Formula & Space group & Case & Method & Result \\
\hline
Re6C2N & Cmcm & - & r2SCAN & bulk modulus 424 GPa \\
Ti32GaO16 & R3m & - & r²SCAN, for its lowest face & surface energy 0.37 J/m²; work function 4.97 eV \\
Sn3Ti4CaO12 & P-1 & - & PBEsol & bulk modulus 56 GPa \\
Mo36N19 & Cm & - & r2SCAN & density 9.48 g/cm³; energy above competing phases 20 meV/atom; cohesive energy 5.70 eV/atom; states at Fermi level 0.44 per eV per atom \\
Ba3Sn2RuO9 & P4/mmm & (102) surface & r2SCAN & surface energy 1.2 J/m2 \\
MgYTlS3 & Cmcm & - & r²SCAN+rVV10 & bulk modulus 34 GPa \\
Co2ZnGa4Ge & P42/m & - & rev-vdW-DF2 & density 6.47 g/cm³; energy above competing phases 395 meV/atom; states at Fermi level 0.65 per eV per atom \\
Na2Ba4(O2)5 & C2/m & - & r2SCAN & volume 16 Å³/atom \\